First-principles data

AgCrOF4 [No. 85] by r2SCAN -> ρ 4.07 g/cm3, decomposition energy ΔEd (compound minus competing phases) 42 meV per atom, E_coh per atom 3.91 eV/atom
CuHfO3 [P21/c] by r2SCAN+U (remark: the magnetic order is undecided) -> maximum local magnetic moment 0.70 μ_B, saturation magnetisation μ_0M_s 0.21 T, energy gain of the FM state over the most stable alternative spin configuration 0.0 meV per magnetic atom
La3Ru2P2O4 [No. 139] by r2SCAN -> bulk modulus K 80 GPa
Ba3Lu2Y2O9 [No. 146], temperature: 300 by HSE06 -> κL along the highest-κL direction (BTE, HSE06, 300 K) 1.55 W/m·K, isotropic average of κl at room temperature in the absence of isotopic disorder (HSE06 Boltzmann transport calculation) 1.30 W/m·K, 4-phonon scattering normalised by total scattering for heat-transporting modes at room temperature (phonon Boltzmann equation, HSE06 hybrid DFT) 10.4 %, Λ at κ_cum/κL = 0.5 (HSE06 phonon BTE, 300 K) 6.8 nm, a-axis lattice thermal conductivity at room temperature (BTE, HSE06) 1.18 W/m·K, BTE-calculated LTC along the b axis at room temperature using HSE06 1.18 W/m·K
CrB4O6N [No. 216] by r2SCANh -> magnetization M 0.00 μB/atom
Ga5Al5Sb8As2 [P2] by r2SCANh -> theoretical direct band gap 1.67 eV, theoretical fundamental gap including spin–orbit effects 1.37 eV, ρ 4.84 g/cm3, decomposition energy ΔEd (compound minus competing phases) 30 meV per atom
Li5RhN4 [No. 83] by PBEsol with the coupling to phonons -> Sommerfeld constant γ 10.03 mJ/(mol K²)
GaVO4 [R3c] by r2SCAN -> static dielectric constant 7.6